Simulation summary

Crystal; Symmetry; Theory; Result
CdNa2PaSe4; P2/m; r2SCAN+rVV10 shifted to the HSE06 gap; "long-wavelength refractive index 2.34; ion-clamped dielectric constant 5.48; n(589 nm) 2.48; static electronic birefringence 0.140; optical birefringence at 589 nm 0.192; direct optical absorption onset E_onset at 1 μm⁻¹ 2.25 eV"
GaO3Si; P-31m; r2SCAN + SOC; "magnitude of the valence-band spin splitting 0.00 meV; valence-band spin-splitting constant 0.00 eV Å; CB spin splitting 0.00 meV; conduction band spin splitting parameter α_c 0.00 eV Å"
C14H18CuN4O14; P-1; r2SCAN+rVV10; "energy above the convex hull 332 meV per atom; cohesion energy 4.66 eV/atom; D_calc 1.88 g cm⁻³"
YNi2Al5; Immm; DFT-r2SCAN; "CIELAB lightness L* 81; a* value -3; CIELAB b* 0.00; CIELAB chroma 3"
AuCa3Pd2; P4/mmm; DFT-r2SCAN; theoretical band gap with SOC 0.00 eV
MnN3Zn2; Cmc21; DFT-r2SCAN; "bulk modulus divided by modulus of rigidity 2.38; longitudinal wave speed c_L 6.92 km s⁻¹; transverse elastic wave velocity v_t 3.59 km s⁻¹; mean sound speed 4.02 km s⁻¹; Debye temperature (Θ_D) 535 K; minimal lattice thermal conductivity (k_min) 1.6 W m-1 K-1"
AuGe4Te5; I4/mmm; r2SCAN+rVV10; ρλ figure of merit along the worst transport axis 33.4 ×10⁻¹⁶ Ω m²
BaCuSn2Zn; I-4m2; DFT-r2SCAN; density of states at the Fermi level 0.33 per eV per atom
Ca2Cl8NaSb; P2/m; r2SCAN+rVV10; "electron effective mass along [101] 0.35 m₀; electron effective mass m_e* at 2° to [10−1] 11 m₀"
Ho3Rh9Si2Sn3; P-62m; DFT-r2SCAN; cell volume per atom 16.7 Å³/atom
AgAu2Te4; I41/a; r2SCAN+rVV10; "average QTAIM atomic volume of Ag 20.2 Å³; average QTAIM atomic volume of Au 24.4 Å³; average QTAIM atomic volume of Te 29.8 Å³"
LiNbCl6 (lithium hexachloroniobate); R-3; r2SCAN + SOC; "magnitude of the valence-band spin splitting 0.00 meV; valence-band spin-splitting constant 0.00 eV Å; CB spin splitting 0.00 meV; conduction band spin splitting parameter α_c 0.00 eV Å"